DFT results

With r²SCAN, we obtain for BiMgS2Br in C2/m a formation energy of -1.09 eV atom⁻¹.

With r²SCAN, we obtain for CeRu2Ge2 in I4/mmm a formation energy of -0.72 eV atom⁻¹.

With r²SCAN, we obtain for Gd8Lu7VO24 in P-1 a formation energy of -3.67 eV atom⁻¹.

Calculations on arsenolite (arsenic(III) oxide) with r²SCAN yield a formation energy of -1.26 eV atom⁻¹. Measurements on it find a formation enthalpy of -656.8 kJ/mol for As2O3, or -1.361 eV/atom (arsenolite, 298 K).

With HSE06, we obtain for Li2Ti3O7 in P21/m a formation energy of -2.97 eV atom⁻¹.

With r²SCAN, we obtain for Sc3AgN in C2/c a formation energy of -1.02 eV atom⁻¹.

With r²SCAN, we obtain for Cu3SnP7 in P21/m a formation energy of -0.15 eV atom⁻¹.

Calculations on La4Bi3Se in P2/c with r2SCAN+rVV10 yield a formation energy of -1.53 eV atom⁻¹.